Calculations on an interstitial nitrogen atom paired with a substitutional sulfur atom on the copper site in cubic copper (space group Fm-3m, no. 225) (108-site supercell) with PBEsol on rescaled r2SCAN geometries (remark: not checked against measurements; only an order of magnitude, with no vibrational entropy) yield a log10 of the equilibrium association constant K = [XY]/([X][Y]) in dilute solution at 100 °C (pair and free-solute concentrations per host atom) of 2.7 and a log10 of the equilibrium association constant K = [XY]/([X][Y]) in dilute solution at 400 °C (pair and free-solute concentrations per host atom) of 1.9.